First-principles data

When the splitting of CH3C(O)CHCCH2* into CH3C(CH)O* and CH2C* on the NiSi2(111) surface with silicon as the outermost layer is calculated with rev-vdW-DF2, the TS bond distance of the cleaving C–C bond is 2.31 Å, the magnitude of the imaginary frequency at the transition state in the rigid-slab approximation is 254 cm^-1, the total net Bader charge of the adsorbed species in the TS geometry is -2.60 e and the ZPE difference between transition state and initial state is -0.07 eV.
When Si2Ti in Fddd, #70 (C54 structure, axes b < a < c, in biaxial tension in (010), equal strains in the plane, free along its normal) is calculated with RPBE, the mean in-plane Cauchy stress at a biaxial strain of 0.8% is 2.67 GPa, the mean in-plane Cauchy stress at a biaxial strain of 2% is 6.27 GPa, the mean in-plane Cauchy stress at a biaxial strain of 4% is 11.2 GPa, the mean in-plane Cauchy stress at a biaxial strain of 6% is 14.9 GPa and the mean in-plane Cauchy stress at a biaxial strain of 8% is 17.5 GPa.
We ran r²SCAN on C on Si's site next to a vacancy of N in β-Si3N4 in P63/m (charge +3, Cs symmetry, local vibrational mode: the highest of 2, mainly a stretch of N-C) and found that its harmonic wavenumber is 1289 cm^-1, its harmonic frequency with ¹³C substituted for ¹²C at the defect C atom is 1258 cm^-1 and its mode wavenumber in the harmonic approximation (one N 1.38 Å from the defect's C labelled as ¹⁵N rather than ¹⁴N) is 1280 cm^-1.
We ran rev-vdW-DF2//r²SCAN+rVV10 on the reaction [C2H3O2]* + Ru(acac)3 → acac* + [C2H3O2]Ru(acac)2 (Ru(acac)3 = tris(acetylacetonato)ruthenium) at a full inhibitor layer of acetic acid (bound by AcOH + OH* → C2H3O2* + H2O; 3.4 per nm²), less one molecule per cell, on amorphous SiO2 film surface with an areal OH density of 4.1/nm² (1.45 nm² surface unit cell) (remark: not checked against measurements; one patch of a glass that a learned potential made; the slab has a lower form) and found that its apparent activation energy relative to the separated reactants is 1.20 eV, its final-state energy with products adsorbed, relative to reactants at infinite separation is 0.63 eV and its ΔE, separated reactants → separated products is 1.10 eV.
We ran ωB97M-V//ωB97X-D3(BJ) on the EI fragmentation HfO(OH) + e⁻ → [OH]⁺ + HfO + 2e⁻ (gas phase) (remark: not checked against measurements) and found that its 0 K thermochemical threshold energy is 17.58 eV.
We ran r²SCAN+rVV10//rev-vdW-DF2 on acac adsorbed on Co/Si-terminated CoSi(100) precovered with 15.4 Si per nm² (1.56 nm² cell, acac: acetylacetonate) (remark: the same calculation in rev-vdW-DF2 missed its lab check on clean surfaces; the surface itself rearranges; an adsorbed state may be short-lived; the layer is metastable; the slab's lower magnetic state isn't used) and found that its formation energy relative to CH4(g), H2O(g) and H2(g) is 4.31 eV.
When the aqueous [Ni(C3H4N2)(H2O)5]²⁺ ion (octahedral, triplet, ligand bound by 1 ring N, protonated at ring N; ligand, in any protonation state: imidazole) is calculated with B3LYP-D4/C-PCM with no outer waters, the bond distance between the nickel centre and the N donor in the ligand ring is 2.034 Å, the minimum Ni–O(H2O) bond distance is 2.105 Å and the longest Ni–water bond distance is 2.111 Å.
When anatase TiO2:Ga (2 Ga replacing Ti, 1 O vacancy, 12-formula-unit cell) (lowest-energy configuration found, relaxed to zero stress, space group C2/m, parent anatase axes with a ≤ b) is calculated with LDA (remark: not checked against measurements), the a-axis lattice constant is 3.656 Å, the lattice parameter b is 3.775 Å, the c is 9.750 Å, the volume per formula unit is 33.62 Å³ and the maximum deviation from 90° of the angles between lattice vectors is 1.5 °.